Calculated properties

Ge2HfSiN4O2 in P1, No. 1 by MACE-MPA-0+D3(BJ) (machine-learned potential) (remark: doubtful: the cell and its end members may not have kept one structure) → E_mix (ref. GeSiN2O and GeHfN2O, both Cm) 41.71 meV per atom